Computed values

Task: estimate the r2SCAN+rVV10 result for one NH3 molecule in non-crystalline GeSe2 (remark: not checked against measurements; a learned potential made the glass; in some cells counted from a lower form of the glass).
Answer: solution energy E_sol at the lowest-energy site (gas-phase reference, negative = bound, median over 5 simulation cells) -0.67 eV and median of the minimum-energy-site solution energies of 5 cells (ZPVE included, free gas as reference, negative means bound) -0.60 eV

Q: What does r2SCAN+rVV10 give for one H2 molecule in non-crystalline Zr2Al2O7 (remark: not checked against measurements; a learned potential made the glass; for the intact gas, which may also react with the glass)?
A: The solution energy E_sol at the lowest-energy site (gas-phase reference, negative = bound, median over 5 simulation cells) is 0.12 eV and the median of the minimum-energy-site solution energies of 5 cells (ZPVE included, free gas as reference, negative means bound) is 0.31 eV.

Q: What does r2SCAN+rVV10 give for one H2 molecule in non-crystalline Hf2Si2O5N2 (remark: not checked against measurements; a learned potential made the glass)?
A: The solution energy E_sol at the lowest-energy site (gas-phase reference, negative = bound, median over 5 simulation cells) is -0.11 eV and the median of the minimum-energy-site solution energies of 5 cells (ZPVE included, free gas as reference, negative means bound) is 0.04 eV.